perovskite cell of 8 SrHfO3 units with 2 of its hafnium atoms replaced by tin, one quasi-random cell, stress-free, space group P21/m, pseudocubic axes a ≤ b ≤ c by DFT-PBEsol (remark: the same calculation in r2SCAN+rVV10 missed its lab check) → soft TO mode frequency for E ∥ a 131 cm-1, soft-mode frequency along the b axis 134 cm-1, c-axis soft-mode frequency 134 cm-1, proportion of the ionic dielectric response along a arising from the soft phonon 0.22, Δε_soft/ε_ion along b 0.14, soft-mode fraction of the ionic dielectric constant along c 0.11